Simulation summary

We ran r2SCAN meta-GGA on Bi1 Cs1 O6 Ra1 Th1 (space group P4/nmm, #129) and found that its volume per atom is 17.3 Å3/atom.